Calculated properties

formula  system  theory  remark  result
missing O atom near the interface of amorphous SiO₂ with amorphous InGaZnO₄, atomistic model 2  0.5 Å into the amorphous InGaZnO4 from interface 2, total charge 0, reaction: among the atoms of the O vacancy + H2, a step that breaks In-Si, Zn-O and H-H and forms In-O, In-O, In-O, In-H, Zn-O, Zn-O and Si-H  HSE06  one path at one site in one model; not checked against measurements  IS energy referenced to the separated reactants, neutral site and gas-phase H₂ 0.44 eV; final-state energy, EFS, with the bare neutral site and H₂ in the gas phase as the energy zero -0.49 eV
regular Si-Si bond near the interface of SiO2 on relaxed Si0.25Ge0.75(001)  0.7 Å into the Si0.25Ge0.75 from interface 2, total charge 0, reaction: Si-Si + H2 → Si-H + H-Si  r2SCAN  one path at one site in one model; not checked against measurements  IS energy referenced to the separated reactants, neutral site and gas-phase H₂ 1.40 eV; final-state energy, EFS, with the bare neutral site and H₂ in the gas phase as the energy zero 1.01 eV
O vacancy near the interface of SiO₂ on the polar faces of 4H-SiC  0.9 Å into the amorphous SiO2 from interface 1, the Si face, (0001), of 4H-SiC against SiO2, total charge 0, reaction: Si-Si + H2 → Si-H + H-Si  r2SCAN  one path at one site in one model; may include a change elsewhere in the stack; not checked against measurements  IS energy referenced to the separated reactants, neutral site and gas-phase H₂ 0.79 eV; transition-state energy relative to the isolated neutral site and gas-phase H₂ 2.25 eV; final-state energy, EFS, with the bare neutral site and H₂ in the gas phase as the energy zero -0.07 eV
normal Zr-O bond near the interface of a-ZrO₂ on a-SiO₂  2.1 Å into the amorphous ZrO2 from interface 1, total charge 0, reaction: Zr-O + H2 → Zr-H + H-O  RPBE  one path at one site in one model; not checked against measurements  IS energy referenced to the separated reactants, neutral site and gas-phase H₂ 0.28 eV; transition-state energy relative to the isolated neutral site and gas-phase H₂ 2.54 eV; final-state energy, EFS, with the bare neutral site and H₂ in the gas phase as the energy zero 2.21 eV